Calculated properties

Compound & Case & Theory & Remark & Result \\
\hline
breakdown of CCCHO already adsorbed on molybdenum (111) into HCO* and C2* & - & r²SCAN+rVV10//rev-vdW-DF2 & not checked against measurements & ΔE of reaction with adsorbates at infinite separation 0.09 eV \\
bare W(110) & reaction Mo(NMe2)4 → Mo(NMe2)3* + NMe2* (Mo(NMe2)4 = tetrakis(dimethylamido)molybdenum), 1.13 nm² cell & rev-vdW-DF2//r²SCAN+rVV10 & not checked against measurements; other bonds change too & ΔE_r for forming the adsorbed products from the non-interacting reactants -5.02 eV \\